Calculated properties

A surface Co atom (bonded to 9 Co, and to 2 C of the adsorbate; 0.1 Å above the adsorbate-free surface's top heavy atom; one of 2 alike) beside reacted MgCp2 (split into C5H5Mg (on Co) and C5H5 (on Co)) on Co(0001) (clean surface) (adsorbate coverage of 1.19 per nm²) was studied in RPBE ΔSCF on r2SCAN+rVV10 geometries (remark: its lab check passed, but had no case like this; its calibration, in a metal, may not carry over; other products may be lower; about the mean of a spin-split line), where its Co 2p3/2 core-electron binding energy (CEBE) from E_F on a scale anchored to one measured line equals 778.15 eV. Within PBEsol ΔSCF on r2SCAN+rVV10 geometries, a surface Co atom (bonded to 7 Si, and to C of the adsorbate; 0.2 Å below the adsorbate-free surface's top heavy atom; one of 2 alike) beside reacted Co2(CO)8 (split into 2 × C4CoO4 (on Co and Si)) on clean Si-Co-Si trilayer-terminated CoSi2(111) (adsorbate coverage of 0.91 per nm²) (remark: its lab check passed, but had no case like this; its calibration, in a metal, may not carry over; other products may be lower) is found to have a Co 2p3/2 core-electron binding energy (CEBE) from E_F on a scale anchored to one measured line of 778.91 eV.